[PBE+D3(BJ)] ordered MoSe₁.₂₅S₀.₇₅ (space group #1), neutral Se-on-Mo antisite (site 4 of 4), 24-atom host supercell, chemical potentials taken from the elemental phases (remark: doubtful: it relaxed to a cell whose proportions differ from the given one's by over 8%): formation energy = 5.4 eV
[MACE-MPA-0 (machine-learned potential)] MoSeTe (space group #8), neutral Te vacancy (site 1 of 4), 24-atom host supercell, chemical potentials taken from the elemental phases (remark: doubtful: it includes the strain energy of another functional's geometry): formation energy = 1.8 eV
[PET-MAD-S 1.6 (machine-learned potential)] Ga₄N₂PAs (space group #156), neutral Ga vacancy (next to 3 As and 1 P), 32-atom host supercell, chemical potentials taken from the elemental phases: formation energy = 1.3 eV
[WC] AlIn₂AsSb₂ (space group #156), neutral H at an interstitial site, biaxial ε∥ = +2%, (0001) plane in the ordered lattice's basis, cell size 24 atoms, μi at pure-element values (remark: doubtful: it includes the strain energy of another functional's geometry): formation energy = 1.0 eV
[PBE] Na2TaNbO6 (space group R3), neutral O vacancy (site 2 of 2), 40-atom cell, from the pure elements: formation energy = 5.7 eV
[PBE] Ga₄In₂N₃As₃ (space group #156), neutral As-on-In antisite (3-fold site), 36-atom host supercell, chemical potentials taken from the elemental phases: formation energy = 2.1 eV
[SevenNet-0 (machine-learned potential)] ordered Ge₀.₅Si₀.₅O₂ (space group #65), neutral O vacancy (next to 1 Ge and 2 Si), +1.6% equibiaxial strain parallel to (001) ({001} of the underlying tetragonal lattice), 24-atom simulation cell, pure elements as reservoirs: formation energy = 4.5 eV
[MACE-MPA-0 (machine-learned potential)] ordered Mg₀.₅Cd₀.₂₅Zn₀.₂₅O (space group #6), neutral Mg-on-Zn antisite, 32-atom host supercell, chemical potentials taken from the elemental phases: formation energy = -2.4 eV
[PBE+D3] ZnN₂H₄Se (space group #4), neutral N-on-Se antisite, 32-atom host supercell, chemical potentials taken from the elemental phases (remark: doubtful: it includes the strain energy of another functional's geometry): formation energy = 3.5 eV
[MACE-MPA-0 (machine-learned potential)] Sn2S3Se (space group P3m1), neutral S vacancy (site 2 of 6), 36-atom cell, from the pure elements (remark: doubtful: it includes the strain energy of another functional's geometry): formation energy = 1.1 eV
[PBEsol] Pd₂BaPAs (space group #123), neutral Pd-on-P antisite, 30-atom host supercell, chemical potentials taken from the elemental phases: formation energy = 0.8 eV
[PBEsol] Pb2STe (space group R-3m), neutral S vacancy, 28-atom cell, from the pure elements: formation energy = 2.1 eV
[LDA] Cd4Te3Se (space group R3m), neutral Cd vacancy (site 1 of 2), under -3% of biaxial strain in the (111) plane, 32-atom cell, from the pure elements (remark: doubtful): formation energy = 1.7 eV
[r2SCAN] La2NiZnSb4 (space group P-4m2), neutral Zn-on-Sb antisite (site 2 of 3), 32-atom cell, from the pure elements (remark: doubtful: it includes the strain energy of another functional's geometry): formation energy = 1.0 eV
[PET-OMAD-S (machine-learned potential)] AlBSb₂ (space group #160), neutral Al-on-B antisite, 28-atom host supercell, chemical potentials taken from the elemental phases: formation energy = -1.5 eV
[LDA] TaNbC2 (space group R-3m), neutral Nb vacancy, 28-atom cell, from the pure elements: formation energy = 4.6 eV
[PET-OMAD-S (machine-learned potential)] SnMg₆As (space group #38), neutral Mg vacancy (next to 2 As and 10 Mg), 32-atom host supercell, chemical potentials taken from the elemental phases: formation energy = 0.2 eV
[PBEsol] TiCdO₃ (space group #74), neutral Cd vacancy, 40-atom host supercell, chemical potentials taken from the elemental phases: formation energy = 4.5 eV
[PET-OMat-S (machine-learned potential)] ordered Sc₀.₅In₀.₅N (space group #2), neutral Sc vacancy (site 2 of 2), 24-atom host supercell, chemical potentials taken from the elemental phases: formation energy = 8.7 eV
[PET-OMat-S (machine-learned potential)] graphite (C) (space group #194), neutral H at an interstitial site, 36-atom host supercell, chemical potentials taken from the elemental phases (remark: doubtful: it includes the strain energy of another functional's geometry): formation energy = 1.2 eV
[r2SCAN+rVV10] Al₇P₆As (space group #8), neutral P vacancy (site 4 of 6), 42-atom host supercell, chemical potentials taken from the elemental phases (remark: doubtful: it includes the strain energy of another functional's geometry): formation energy = 4.8 eV
[PBEsol] Bi₃AlGa₂ (space group #156), neutral Bi-on-Ga antisite (site 2 of 2), 24-atom host supercell, chemical potentials taken from the elemental phases (remark: doubtful: it includes the strain energy of another functional's geometry): formation energy = 0.7 eV
[PBEsol] Al₄Ba (space group #139), neutral Al vacancy (4-fold site), +1.5% biaxial (001) strain, 25-atom supercell, Al-rich conditions (remark: doubtful: it includes the strain energy of another functional's geometry): formation energy = 1.2 eV
[PET-OMat-S (machine-learned potential)] LaYAlGaO6 (space group R3), neutral Ga-on-La antisite, 40-atom cell, from the pure elements: formation energy = 6.0 eV